According to hybrid DFT (HSE06), the (110) surface of Ni3Cu7 (C2/m) (10.2 Å film) has a computed band gap of 0.00 eV. According to DFT (PBEsol), the (010) facet of manganese carbonate (MnCO3) (P2/c) (14.3 Å film) (remark: not the ground state) has an electron affinity of 3.76 eV. At the DFT (PBEsol) level, V$_{7}$Fe$_{6}$ (R$\bar{3}$m) (remark: without LO-TO splitting) shows a top optical phonon of 402 cm-1. According to DFT (PBEsol), the (101) facet of RhPtCu$_{4}$ (P4/mmm) (10.5 Å film) has a surface energy of 2.05 J/m2. According to HISS+SOC, a thin (11$\bar{2}$0)-oriented layer of BaSrPtSi (about 11 Å thick (on the ordered crystal's own axes), with La for the outermost Ba) has a work function of 3.03 eV. At the hybrid DFT (HSE06) level, P substituting for Te (site 5 of 5) in Cd4Hg2SeTe5 (P3m1) (1 in 15) shows a computed widest gap near the Fermi level of 0.704 eV and a computed gap between filled and empty levels of 0.000 eV. According to DFT-LDA, the neutral H interstitial (H$_{i}$) in SrCa$_{3}$Zn$_{8}$ (P3m1) (36-atom cell, from the pure elements) (remark: doubtful: it includes the strain energy of another functional's geometry) has a defect formation energy of -0.49 eV. According to hybrid DFT (HSE06), the (010) facet of AuZn$_{5}$ (P2$_{1}$/m) (8.0 Å film) (remark: doubtful: it includes the strain energy of another functional's geometry) has a surface energy of 0.95 J/m2. At the HISS level, LuPtSn (P$\bar{6}$2m) shows a density of states within about 0.2 eV of the Fermi level of 0.243 states/eV per atom. At the DFT (PBEsol) level, a neutral Ge vacancy (5-fold site) in La2Rh4Ge3Si (P-4m2) (30-atom cell) shows a density of states within about 0.4 eV of the Fermi level of 0.583 states/eV per atom. At the HSEsol level, a neutral As-on-Ga antisite defect (As$_{Ga}$) (site 2 of 4) in Ga$_{8}$AsSb$_{7}$ (P2) (32-atom cell) shows a computed widest gap near the Fermi level of 0.205 eV and a computed gap between filled and empty levels of 0.205 eV. At the HISS level, the (11$\bar{2}$0) facet of Sr$_{2}$AsI (R$\bar{3}$m) (13.7 Å film) shows a computed smallest direct gap of 1.864 eV. At the DFT (PBEsol) level, a neutral Sn vacancy in BaNi2Sn2O7 (I4/mmm) (24-atom cell) (remark: not the ground state) shows a mean outward shift of the defect site's first shell of neighbours of 0.041 Å and a largest shift of a host atom of 0.628 Å. According to DFT (PBEsol), YLuSb$_{2}$O$_{8}$ (C2) has a mean electronic relative permittivity of 4.590 and a long-wavelength refractive index (mean over directions) of 2.143. At the hybrid DFT (HSE06) level, the (110) facet of Pt$_{2}$Pd (I4/mmm) (5.9 Å film) shows a computed band gap of 0.00 eV. According to DFT-LDA, Fe$_{4}$CoAl$_{2}$ (R$\bar{3}$m) has a density of states within about 0.2 eV of the Fermi level of 0.875 states/eV per atom, a spin polarisation near the Fermi level of 40.45 % and a largest spin moment on one atom of 1.978 μB. At the TM level, the (100) surface of Au6Cu3Ga2 (P-1) (13.7 Å film) (remark: doubtful: the cells may differ in a second way, such as a distortion that only some of them made, so their differences needn't come from the stated change) shows a work function of 4.68 eV. At the DFT (r2SCAN) level, Mg$_{6}$Ir (Cmcm) shows a density of states within about 0.4 eV of the Fermi level of 0.425 states/eV per atom. At the hybrid DFT (HSE06) level, MgPbSnSe$_{3}$ (P3m1) shows a computed band gap of 0.55 eV. At the r2SCAN+D3(BJ) level, the (001) facet of Sr$_{5}$Se$_{4}$Te (I4/m) (9.4 Å film) shows an ionization energy of 4.68 eV. According to r2SCAN+D3(BJ), V substituting for Zr in ZrTeSe4 (P2/m) (1 in 4) has a net spin moment of the cell of 1 μB and a largest spin moment on one atom of 1.542 μB. At the DFT (r2SCAN) level, the (100) facet of MnPt$_{2}$Cu$_{6}$ (C2/m) (15.8 Å film) (remark: not the ground state) shows a work function of 4.29 eV. At the DFT (r2SCAN) level, the (110) surface of β-PbO2 (P42/mnm) (3.5 Å film) shows a computed band gap of 0.00 eV. In experiments on bulk PbO2 (β, P42/mnm), the optical gap is 1.7 eV. According to DFT (r2SCAN), a neutral Zr vacancy (site 2 of 2) in Zr2Ti2CrN5 (I4mm) (50-atom cell, from the pure elements) (remark: not the ground state) has a defect formation energy of 2.45 eV. According to HISS, Cu replacing Au (Cu$_{Au}$) (site 1 of 3) in Y$_{4}$Au$_{3}$Al (Pmm2) (1 in 12) has a density of states within about 0.4 eV of the Fermi level of 0.593 states/eV per atom. At the PET-OMAD-S (machine-learned potential) level, the (110) facet of MgSc$_{2}$Zn (P4mm) (4.4 Å film) shows a surface energy of 1.04 J/m2. At the DFT (PBEsol) level, Se substituting for P (site 4 of 6) in In6AlP6As (P1) (1 in 12) (remark: doubtful) shows a substitution energy of 0.25 eV. At the BEEF-vdW level, Au replacing Cu (Au$_{Cu}$) (site 1 of 2) in Co$_{7}$Ag$_{5}$Cu$_{2}$ (P3m1) (16.7% Au) shows a density of states within about 0.4 eV of the Fermi level of 0.734 states/eV per atom, a spin polarisation near the Fermi level of -60.96 %, a net spin moment of the cell of 35 μB and a largest spin moment on one atom of 1.753 μB. At the PET-OMat-S (machine-learned potential) level, the (11-20) surface of RuCoNi2 (R-3m) (6.3 Å film) shows a surface energy of 2.35 J/m2. At the HSE03 level, the (10-10) surface of RbAgF2 (R-3m) (5.9 Å film) shows a computed smallest direct gap of 3.305 eV. According to GAM, Ca$_{5}$Ag (P4/mmm) has a computed band gap of 0.00 eV. At the DFT (PBEsol) level, a (0001) film of Fe2Co2Ge (about 12 Å thick (on the ordered crystal's own axes), with Ru for the outermost Fe) shows a net moment of 1.40 μB/atom.